Computed values

Formula & System & Theory & Remark & Bond length C-H [Å] & Bond length C-C [Å] & Height above the adsorbate-free surface's top heavy atom [Å] \\
\hline
amorphous SiO$_{2}$ with a surface OH density of 4.1 nm⁻² & C atom (in C4H11O2Si; bonded to 3 H and C) of the adsorbed product of the step O-Si(nPr)(OMe)2* + H2O → O-Si(nPr)(OH)(OMe)* + MeOH (earlier: Si(nPr)(OMe)3 binds at O-H and loses OMe as MeOH), 0.69 nm⁻² coverage & r2SCAN+rVV10 & one small patch, and a learned potential made the glass; the surface is metastable, as it has a lower form; the product may have lower forms & 1.09 & 1.52 & -0.6 \\